According to ωB97M-V//ωB97X-D3(BJ), the gas-phase ion-pair formation e⁻ + BCl3(NHMe2) → BCl3⁻ + HNMe2⁺ + e⁻ (remark: not checked against measurements) has a thermochemical threshold energy at 0 K of 9.15 eV. At the LDA level, the rutile polymorph of SnO₂ (stress-free, space group P42/mnm, the ideal rutile cell's axes a ≤ b) (remark: the same calculation in r2SCAN+rVV10 missed its lab check) shows a soft-mode frequency along a of 224 cm-1, a soft-mode frequency along b of 224 cm-1, a soft-mode frequency along c of 461 cm-1, a soft-mode share of the ionic permittivity along a of 0.68, a soft-mode share of the ionic permittivity along b of 0.68 and a soft-mode share of the ionic permittivity along c of 1. According to r2SCAN, LiAg₂Ge (space group Fm3̄m) (remark: not checked against measurements) has a share of the Fermi surface area (open sheets) of 94 % and a share of the Fermi surface area (closed hole pockets) of 6 %. At the scalar-relativistic LDA level, a two-atom system of uncharged F and Kr in free space (lowest potential curve found, separated-atom asymptote set to zero) (remark: not checked against measurements) shows an interaction energy (1 Å apart) of 46.96 eV, an interaction energy (1.1 Å apart) of 28.26 eV, an interaction energy (1.2 Å apart) of 17.28 eV, an interaction energy (1.3 Å apart) of 10.65 eV, an interaction energy (1.4 Å apart) of 6.466 eV and an interaction energy (1.5 Å apart) of 3.719 eV. At the rev-vdW-DF2 level, splitting of SiF₃CH₃* into CH₃* + SiF₃* on the mixed nickel/silicon-terminated NiSi(111) surface (remark: not checked against measurements) shows a reaction energy (each species adsorbed separately) of -0.97 eV. At the HSE06 level, polar o-HfO₂ (Pca21) with 12.5% Al on the cation sublattice in adjacent-site clusters and 3.12% compensating vacancies on the O sublattice (supercell of Hf₂₈Al₄O₆₂, σ_ij = 0 for all components) (remark: not checked against measurements) shows a mean optical permittivity of 4.21. At the rev-vdW-DF2 level, the decomposition of adsorbed Ta(CH₃)₂Cl to adsorbed Ta(CH₃)₂ and adsorbed Cl on the nitrogen-terminated (101̄1) face of ε-TaN (remark: this method puts whole depositions too far uphill) shows a reaction energy (each species adsorbed separately) of -0.36 eV. According to HSE06, an O vacancy in a sandwich of amorphous HfO₂ between TiN(001) electrodes (distance to the outermost electrode plane 4.3 Å, interface 1, in am-HfO₂, coordination 2 Hf, sheet density 8.6×10¹³ cm⁻²) (remark: one site in one model; only metastable here; far spins add noise; not checked against measurements) has a formation energy at the electrode's Fermi level (against O2 molecules) of 6.27 eV, a scavenging energy to move this site's O into the electrode (negative if favourable) (between the electrode's inner atoms) of 7.93 eV, a scavenging energy to move this site's O into the electrode (negative if favourable) (in a vacancy of N that the electrode already has) of 2.24 eV and an energy to move this site's O to the nearer interface (negative if favourable) of 2.28 eV. At the r2SCAN level, the Si interstitial in Ti₂AlC (space group P6₃/mmc) (remark: not checked against measurements) shows a solution energy (against bulk Si) of 0.15 eV. At the r2SCAN level, Cu substituting for Ru at the metastable form of the coincidence interface of RuAl(110) with O-terminated α-quartz SiO2(0001) (Ru-site substitutional solute 2.6 Å off the interface plane, 1 solute per 1.26 nm², 10:6 surface-cell ratio, 0° in-plane rotation, SiO₂ under 1.1% and -1% strain) (remark: not checked against measurements; an idealized interface, with no sites tried inside the SiO2; the partner has distorted; the clean interface may be only metastable; the host has moments that may be an artifact; the interface was relaxed in a higher electronic state) shows a segregation energy from a substitutional site in bulk RuAl (negative if bound) of -0.15 eV. According to optB88-vdW//rev-vdW-DF2, the reaction Ir(EtCp)(cod)* → Ir(cyclo[CCH2CH2CHCHCH2CH2CH])(EtCp)* + H* on Ir(111) (cod: 1,5-cyclooctadiene) (remark: this method puts whole depositions too far uphill) has a reaction energy (each species adsorbed separately) of -2.39 eV. At the B2GP-PLYP-D3(BJ)//ωB97X-D3(BJ) level, gas-phase MgBr(NH₂) fragmenting into Mg(NH₂) and atomic bromine (remark: not checked against measurements) shows a bond dissociation energy at 0 K of 4.19 eV.